DFT results

| Crystal | Case | Functional | Remark | Result |
|---|---|---|---|---|
| the gas-phase protolysis PtH(MeCp)(CH3)2 + H2 → PtH2(MeCp)(CH3) + CH4 | - | r2SCAN-D4//ωB97X-D3(BJ) | the same calculation in ωB97M-V missed its lab check on transition metals' reaction enthalpies | enthalpy change of the reaction at 298 K -76.2 kJ/mol |
| Ge(100)-(2×1), with one H on each dimer atom | etch step (*Ge)GeH3 + *Ge-H → *Ge + *Ge + GeH4(g) (GeH4 leaving, with a neighbour's H; once the site has reacted with 2 H2), 1.28 nm² cell | HSE06-D3(BJ)//r2SCAN+rVV10 | r2SCAN+rVV10 missed its lab check on barriers; may include the relief of strain in an etched pit | reverse barrier height measured from the adsorbed product state 0.35 eV |
| ferroelectric t-PbZr0.5Ti0.5O3(001) (P4mm) between (001)-oriented vanadium plates with no voltage across them | 17 cation planes thick, ending in PbO, ordered alloy, bcc V strained to fit the film, single domain | HSE06 band edges on the r2SCAN+rVV10 line-up | this method missed its lab check; the electrode is strained by up to 5.3%; an interface reacted | electron SBH at the interface on the tail side of the polarization vector 1.21 eV; electron barrier height for polarization directed toward the interface 0.85 eV; hole SBH at the interface on the tail side of the polarization vector 2.32 eV; hole barrier Φ_h at the interface with positive bound polarization charge 2.68 eV |
| bare Pt(111) facet | reaction AlMe2(OiPr) → AlMe(OiPr)* + Me* (dissociative adsorption), surface cell area 1.07 nm² | r2SCAN+rVV10 | not checked against measurements; its electronic state is in doubt | E_rxn (product vs. separated reactants) -3.25 eV |